Calculated properties

compound  symmetry  case  functional  remark  result
NbIrSi  Pnma  holes  r²SCAN + spin-orbit coupling  The undoped crystal's own electrons and holes change the coefficient by 10 μV/K or more up to 10²¹ per cm³ at 300 K, up to 10²¹ at 600 K and up to 10²¹ at 900 K, and the second set's often at heavier doping and lower temperature too. Those values, of which some even have their sign reversed, hang on the overlap, and on giving electrons and holes the same relaxation time. HSE06 gives these bands no gap  thermopower S with 1e+18 carriers/cm³ at 900 K -4 μV K⁻¹; thermopower S with 1e+19 carriers/cm³ at 900 K -4 μV K⁻¹; thermopower S with 1e+20 carriers/cm³ at 900 K -3 μV K⁻¹; thermopower S with 1e+21 carriers/cm³ at 900 K 4 μV K⁻¹
Tb3SiBr3  No. 214  -  r2SCAN  -  ħω_ph at 50% of cumulative ρ(77 K) 9.7 meV
Ba2B5O9Cl  Pnn2  -  r2SCAN  -  upper bound on the polarization switching barrier 73.1 meV atom⁻¹; potential-well depth of the polar phase (upper limit) 16.8 meV atom⁻¹; upper limit on the intrinsic ferroelectric switching field E_sw 2686 MV/cm; energy difference ΔE (non-polar reference minus polar structure) 16.8 meV atom⁻¹
In4Se3  No. 58  -  r²SCAN+rVV10  -  vibrational contribution to the free energy at 50 K 18 meV atom⁻¹; vibrational contribution to the free energy at 100 K 11 meV atom⁻¹; vibrational contribution to the free energy at 200 K -20 meV atom⁻¹; vibrational contribution to the free energy at 298 K -61 meV atom⁻¹; vibrational contribution to the free energy at 600 K -234 meV atom⁻¹; vibrational contribution to the free energy at 1000 K -522 meV atom⁻¹